Simulation summary

| Compound | Space group | Case | Method | Remark | Result |
|---|---|---|---|---|---|
| amorphous HfOF2 | - | reaction Hf* + 4 F* + SiBr4(g) → Hf vacancy + HfF3Br(g) + SiFBr3(g) at a top Hf atom (originally bonded to 6 F), 1.39 nm² cell | ωB97M-V//r2SCAN+rVV10 | r2SCAN+rVV10 missed its lab check on which materials etch; one site of one small amorphous model | overall reaction energy per atom removed 2.70 eV |
| initially bare bixbyite In2O3(111), after adsorbing 6.8 HCl per nm² | - | reaction HCl(g) → HCl(surface, split or whole), 1.78 nm² cell | RPA@PBEsol//r2SCAN+rVV10 | not checked against measurements; a rebuilt layer, which a real surface needn't reach | mean reaction energy (from zero up to this coverage) -1.38 eV |
| 2H-WS$_{2}$ | - | indium dopant on a tungsten site (InW) | DFT-HSE06 | not checked against measurements | transition level above valence band (0/-1) 0.39 eV; transition level below conduction band (0/-1) 1.20 eV; transition level above valence band (-1/-2) 1.13 eV; transition level below conduction band (-1/-2) 0.46 eV |
| aqueous-phase scission of the germanium–silicon bond in GeH$_{2}$(SiH$_{3}$)-SiH$_{3}$ (a molecular model for SiGe) by NH$_{3}$ | - | 3 further explicit waters, etchant at 1 mol/L, direct path with no adduct | ωB97M-V/SMD//B3LYP-D4 | this method missed its lab check; ωB97M-V's barriers for Ge and SiGe are far above those from measured etch rates | gas-phase electronic part of the Gibbs energy barrier at 25 °C 145.2 kJ/mol; continuum solvation part of the Gibbs energy barrier at 25 °C -13.5 kJ/mol; zero-point part of the Gibbs energy barrier at 25 °C -8.7 kJ/mol; thermal enthalpy part of the Gibbs energy barrier at 25 °C -1.7 kJ/mol; entropic (-TΔS) part of the Gibbs energy barrier at 25 °C 54.7 kJ/mol |
| SeEt2 adsorbed on α-cristobalite SiO2(101) with 4.9 single silanols per nm² | - | coverage 0.61 per nm², intact | r2SCAN+rVV10 | - | net Bader charge on the adsorbate 0.09 e; vacuum level shift on adsorption -0.15 eV |
| Si | - | interstitial vanadium atom, charge 0, spin 5/2, about Td symmetry, nucleus: Si with 4 Si at 2.31 to 2.41 Å and 1 V at 2.49 Å, 2.49 Å from the atom with the most spin, mean of 4 alike | PBEsol on HSE06 geometries | the ground state is unsure; the isotropic part lacks core polarization | isotropic ²⁹Si hyperfine coupling a 1.84 MHz; axial ²⁹Si hyperfine coupling b (A∥ = a + 2b) 1.10 MHz |
| an isolated pair of neutral F and Hg atoms | - | lowest electronic state found, relative to the separate atoms | scalar-relativistic Hartree-Fock | not checked against measurements | interaction energy (0.25 Å apart) 6961.5 eV; interaction energy (0.3 Å apart) 4475.3 eV; interaction energy (0.35 Å apart) 3007.6 eV; interaction energy (0.4 Å apart) 2103.7 eV; interaction energy (0.45 Å apart) 1512.3 eV; interaction energy (0.5 Å apart) 1104.7 eV |
| gas-phase ion-pair formation e⁻ + GeMe(OMe)3 → Ge(OMe)3⁺ + CH3⁻ + e⁻ | - | - | PBE0-D3(BJ)//ωB97X-D3(BJ) | not checked against measurements | thermochemical threshold energy at 0 K 10.53 eV |
| bare TiN(100) | - | Zr atom (bonded to 4 Cl, and to N of the surface) of intact adsorbed ZrCl4, coverage 0.86 per nm² | PBEsol ΔSCF on r2SCAN+rVV10 geometries | not checked against measurements; less sure for a transition metal in a compound | core-level Zr 3d5/2 binding-energy shift (relative to Zr bonded to 4 Cl in gaseous ZrCl4, after adding the adsorbate-free surface's work function) -5.77 eV |
| amorphous In-Ga-O with In:Ga = 1:2 | - | O atom (neighbours Ga at 1.85 Å (which has 4 O), Ga at 1.98 Å (5 O), In at 2.13 Å (5 O); 3.13 Å from the defect) at an O vacancy (charge 0; the missing O was bonded to 4 In; nearest metals In at 1.9 Å, In at 2.1 Å, In at 2.2 Å, Ga at 3.3 Å and In at 3.6 Å) | HSE06 on r2SCAN geometries | such values missed their lab check; a learned potential made the glass | quadrupole coupling C_Q of ¹⁷O 3.67 MHz; field-gradient asymmetry η 0.19 |
| wurtzite ZnO | P63mc | Mn on Zn's site, charge +1, spin 2, about Cs symmetry, nucleus: O with 1 Mn at 1.89 Å and 3 Zn at 2.00 to 2.06 Å, 1.89 Å from the atom with the most spin, mean of 2 alike | DFT-HSE06 | - | net p spin on the atom (in its PAW sphere) 0.021 electrons |
| amorphous phase of In-Ga-Zn-O with 1:1:4 cation stoichiometry | - | Zn atom (neighbours O at 1.88, 2.01 and 2.02 Å; H at 1.63 Å; nearest metal Zn at 2.72 Å; 1.63 Å from the defect) at an O vacancy holding one H (charge -1; as H on metal; the missing O was bonded to 1 Ga and 2 Zn; nearest metals Zn at 1.6 Å, Zn at 1.7 Å, Zn at 2.1 Å, Zn at 2.2 Å and Zn at 3.3 Å) | DFT-r2SCAN | not checked against measurements; a learned potential made the glass; it may ionize in a larger cell; metals trap two of the electrons, and in HSE06 such forms are almost never as stable as charge +1; includes a lasting rearrangement of the glass; without the cell's charged background, about 0.2 eV higher per unit of positive charge; with the core hole its sign may differ | initial-state Zn 1s binding-energy shift (relative to its element's mean in the defect-free film) 0.49 eV; initial-state Zn 1s binding-energy shift (relative to the same atom without the defect) 0.58 eV |
| Al(CH$_{3}$)$_{3}$I on the Al-terminated (110) surface of Al$_{3}$Ti | - | - | RPBE//rev-vdW-DF2 | the same calculation in rev-vdW-DF2 missed its lab check | formation energy (against Al(s), CH4(g), HI(g) and H2(g)) 0.92 eV |
| clean W(110) surface | - | reaction Hf(NEtMe)4 → C12H31HfN4* + H* (by C-H scission; Hf(NEtMe)4 = tetrakis(ethylmethylamido)hafnium) at a full inhibitor layer of acetic acid (bound by AcOH → C2H3O2* + ½ H2; 7.4 per nm²), less one molecule per cell,, 1.48 nm² cell | r2SCAN+rVV10 | not checked against measurements | reaction energy (from the separated reactants to the adsorbed products) 0.79 eV |
| the aqueous cleavage of the In-As bond of In(OH)2(H2O)-AsH2 (a cluster model of InAs) by water (helped by NH3) | - | 3 further explicit waters, etchant at 1 mol/L, a path on which the metal first binds the new group | ωB97M-V/SMD//B3LYP-D4 | this method missed its lab check; includes the metal's uptake of water; the metal may hold too few waters | electronic energy of the third intermediate relative to the separated reactants (with the bond whole and no new group other than water on the metal) -19.0 kJ/mol; electronic energy of the fourth transition state relative to the separated reactants (In-As breaks) -19.1 kJ/mol; electronic energy of the product complex relative to the separated reactants -19.6 kJ/mol |
| Ni + Ge system (two neutral atoms in free space) | - | lowest electronic state found | scalar-relativistic r2SCAN | - | highest occupied orbital energy (1.2 Å apart) -4.28 eV; highest occupied orbital energy (1.3 Å apart) -4.10 eV; highest occupied orbital energy (1.4 Å apart) -4.52 eV; highest occupied orbital energy (1.5 Å apart) -4.64 eV; highest occupied orbital energy (1.6 Å apart) -4.73 eV; highest occupied orbital energy (1.8 Å apart) -4.80 eV |
| dissociative electron ionisation of an isolated CrF molecule into Cr⁺, neutral F and 2 outgoing electrons | - | - | r2SCAN-D4//ωB97X-D3(BJ) | not checked against measurements | thermochemical threshold energy at 0 K 12.33 eV |
| three-coordinated Si dangling-bond site (all three neighbours O) near the interface of SiO$_{2}$ on a Si(001) substrate, interface model 2 | - | 2.6 Å into the amorphous SiO2 from interface 1, total charge 0, reaction: Si-H + HCl → Si-Cl + H2 | r2SCAN+rVV10 | one path at one site in one model; not checked against measurements | energy of the initial state relative to the neutral passivated site alone and HCl in the gas -0.29 eV; energy of the transition state relative to the neutral passivated site alone and HCl in the gas 1.65 eV; energy of the final state relative to the neutral passivated site alone and HCl in the gas -0.72 eV; reaction energy from separated reactants to separated products -0.61 eV |
| electron-impact dissociative attachment of ZnH(CF$_{3}$) gas forming Zn(CF$_{3}$) and H⁻ | - | - | r2SCAN-D4//ωB97X-D3(BJ) | not checked against measurements | thermochemical threshold energy at 0 K 2.57 eV |
| gas-phase dissociative ionization e⁻ + SiCl2(OiPr) → SiCl(OiPr) + Cl⁺ + 2 e⁻ | - | - | PBE0-D3(BJ)//ωB97X-D3(BJ) | not checked against measurements | thermochemical threshold energy at 0 K 15.84 eV |
| amorphous InGaZnO$_{4}$ | - | Ga atom (bonded to 4 O; 2.85 Å from the defect) at an O vacancy holding one H (charge +1; as H on metal; the missing O was bonded to 1 In and 2 Zn; nearest metals Zn at 2.0 Å, In at 2.1 Å, Zn at 2.3 Å, Ga at 2.8 Å and Ga at 3.0 Å) | HSE06 on r2SCAN geometries | such values missed their lab check; a learned potential made the glass | quadrupole coupling C_Q of ⁷¹Ga 16.8 MHz |
| one F atom replacing one O atom in amorphous In-Ga oxide (In:Ga atomic ratio 2:1) | - | mean over 3 sites with 4 In around the replaced O | DFT-HSE06 | a learned potential made the glass; not checked against measurements; some of its traps are shallow in r2SCAN, and may ionise in a larger cell | transition level below conduction band (+1/-1) -1.30 eV |
| reaction IrCl(CO)3(g) + 3/2 SiH2Cl2(g) → IrSi(s) + 1/2 SiCl2(g) + 3 CO(g) + 3 HCl(g) | - | - | ωB97M(2) with measured sublimation enthalpies and rev-vdW-DF2's formation energy of the solid | the same calculation in ωB97M-V missed its lab check | reaction enthalpy at 298 K 2.62 eV |
| free-standing (111) slab of polar orthorhombic (Pca21) ZrO$_{2}$ with 3 cation layers | - | polar axis c, with 4 H2O taken up on each face per 46 Å² cell | r2SCAN+rVV10 | not checked against measurements; some molecules are loosely bound and turn easily; sensitive to the arrangement of H; the k-mesh can miss a band edge | ionisation energy (polarization's positive face) 5.29 eV; ionisation energy (polarization's negative face) 5.79 eV; electron affinity (polarization's positive face) 1.26 eV; electron affinity (polarization's negative face) 1.76 eV; computed band gap (counting any surface states) 4.03 eV |
| α-Al$_{2}$O$_{3}$ | R$\bar{3}$c, No. 167 | molybdenum dopant on an aluminum site (MoAl) | DFT-HSE06 | - | emission width at 300 K (electron capture at charge +1) 0.80 eV |
| dangling bond on an N atom bonded to two Si, near the Si$_{3}$N$_{4}$–Si(001) interface | - | 3.3 Å into the amorphous Si3N4 from interface 1, total charge 0, reaction: N• + H2 → N-H + H | DFT-HSE06 | one path at one site in one model; the bonds that change differ from those named; an end point may not be fully relaxed; not checked against measurements | reaction energy from separated reactants to separated products 0.02 eV |
| cyclopentadiene adsorbed on Mo(111) | - | - | rev-vdW-DF2 | - | shortest bond from adsorbate C to surface Mo 2.23 Å; longest C-C bond length within the adsorbate 1.54 Å |
| reaction CH$_{3}$CH(CH$_{3}$)N* + O* → CH$_{3}$C(CH$_{3}$)N* + OH* on the Cu(111) surface | - | - | harmonic transition-state theory on rev-vdW-DF2 | this method missed its lab check on barriers | log10 of the forward rate constant in s⁻¹ (200 °C, per site at unit coverages) 5.3; log10 of the forward rate constant in s⁻¹ (300 °C, per site at unit coverages) 6.7; log10 of the forward rate constant in s⁻¹ (400 °C, per site at unit coverages) 7.7; log10 of the backward rate constant in s⁻¹ (300 °C, per site at unit coverages) -0.6 |
| IrAl(110) slab with Al/Ir termination and a CH$_{3}$C adsorbate layer | - | 1.02 nm² cell | rev-vdW-DF2 | not checked against measurements; lies above a mixture of thinner and denser layers in rev-vdW-DF2 | mean formation energy per adsorbate (8.8 per nm², against CH4(g) and H2(g)) 2.44 eV |
| Li + Se system (two neutral atoms in free space) | - | lowest electronic state found, classical scattering by the repulsive part of the potential, by centre-of-mass energy | scalar-relativistic CCSD(T) | not checked against measurements | momentum-transfer cross section (at 100 eV) 1.76 Å²; momentum-transfer cross section (at 300 eV) 0.902 Å²; momentum-transfer cross section (at 1000 eV) 0.359 Å²; momentum-transfer cross section (at 3000 eV) 0.134 Å² |
| β-Si$_{3}$N$_{4}$(0001) with no adsorbed species | - | band of the N-C stretch of CH2 bonded to C and N (mixed with the N-C stretch of CH3 bonded to N; skeletal bend at Si bonded to four N; the highest in wavenumber of 3 such; one mode per cell) at the reacting site after the step Hf(NEtMe)4 → Hf(NEtMe)3* + NEtMe*, 1.5 nm² cell | rev-vdW-DF2 | not checked against measurements; the product may have lower forms | infrared intensity (per cell, field normal to the surface) 0.2 km/mol |
| gaseous NiCp⁺ | - | triplet, cation of: (cyclopentadienyl)nickel | ωB97X-D3(BJ) | - | Ni-C distance (center to ligand) 2.140 Å |